DFT results

Within r²SCAN+rVV10, HfCO4 in P1 is found to have an E<sub>form</sub> of -2.58 eV atom⁻¹.
Within r2SCAN, Cu<sub>2</sub>Ga<sub>2</sub>O<sub>5</sub> in P-1 is found to have an E<sub>form</sub> of -1.48 eV atom⁻¹.
Within r2SCAN, Y4Rh7Ge6 in I4/mmm is found to have an E<sub>form</sub> of -0.94 eV atom⁻¹.
Al<sub>5</sub>PSr<sub>3</sub> in Imm2 was studied in r2SCAN, where its E<sub>form</sub> equals -0.42 eV atom⁻¹.
CdCu<sub>2</sub>MgO<sub>4</sub> in C2/m was studied in r2SCAN, where its E<sub>form</sub> equals -1.36 eV atom⁻¹.
H<sub>13</sub>Sr<sub>2</sub>Th<sub>4</sub> in Pmm2 was studied in r2SCAN, where its E<sub>form</sub> equals -0.60 eV atom⁻¹.
Within r2SCAN, AgBi<sub>3</sub>CaRhTi in P3m1 is found to have an E<sub>form</sub> of -0.39 eV atom⁻¹.
CsS<sub>10</sub>Sn<sub>4</sub>Y in P-1 was studied in r²SCAN+rVV10, where its E<sub>form</sub> equals -0.92 eV atom⁻¹.
Within r²SCAN+rVV10, Co<sub>2</sub>NbTe<sub>6</sub> in C2/m is found to have an E<sub>form</sub> of -0.29 eV atom⁻¹.
Within HSE06, AcAl<sub>4</sub>La<sub>3</sub>O<sub>12</sub> in I4/mmm is found to have an E<sub>form</sub> of -3.43 eV atom⁻¹.
Within r²SCAN+rVV10, MnZn2Ga2P4 in Cm is found to have an E<sub>form</sub> of -0.39 eV atom⁻¹.
Within r2SCAN, CaCo<sub>3</sub>Cu<sub>5</sub> in P6/mmm is found to have an E<sub>form</sub> of 0.11 eV atom⁻¹.
LaAl2 in P42/mmc was studied in r2SCAN, where its E<sub>form</sub> equals -0.51 eV atom⁻¹. Experimentally, LaAl2 (Fd-3m) has a formation enthalpy of -36 kcal/mol (298 K).
Within r2SCAN, CoIn<sub>2</sub>Ir<sub>3</sub>Ni in P3 is found to have an E<sub>form</sub> of -0.01 eV atom⁻¹.
Within r²SCAN+rVV10, ordered CuTe<sub>0.2</sub>S<sub>0.8</sub> in R-3m is found to have an E<sub>form</sub> of -0.23 eV atom⁻¹.
Within r²SCAN+rVV10, RuSbTe<sub>4</sub> in Pm (spin-restricted) is found to have an E<sub>form</sub> of -0.22 eV atom⁻¹.
Within r2SCAN, S<sub>11</sub>Sc<sub>7</sub>Zr<sub>2</sub> in P-1 is found to have an E<sub>form</sub> of -2.11 eV atom⁻¹.
Within r2SCAN, C<sub>5</sub>MnTi<sub>4</sub> in I4/m is found to have an E<sub>form</sub> of -0.72 eV atom⁻¹.
Within r²SCAN+U, O<sub>5</sub>Sr<sub>3</sub>V in C2/m is found to have an E<sub>form</sub> of -2.94 eV atom⁻¹.
As<sub>2</sub>NbNi in P6<sub>3</sub>/mmc (spin-restricted) was studied in r²SCAN+rVV10, where its E<sub>form</sub> equals -0.57 eV atom⁻¹.
Fe4Nb18O51 in C2/m was studied in r2SCAN, where its E<sub>form</sub> equals -2.67 eV atom⁻¹.
CsMnTe<sub>2</sub> in I-4m2 was studied in r2SCAN, where its E<sub>form</sub> equals -0.77 eV atom⁻¹.
Within r²SCAN+rVV10, ferrous selenide (FeSe) in P2/c is found to have an E<sub>form</sub> of -0.35 eV atom⁻¹. In the lab, FeSe (P4/nmm) shows a formation enthalpy of -75.3 kJ/mol, or -0.39 eV/atom (298 K).
PdSe<sub>4</sub>V in P-3m1 was studied in PBEsol, where its E<sub>form</sub> equals -0.46 eV atom⁻¹.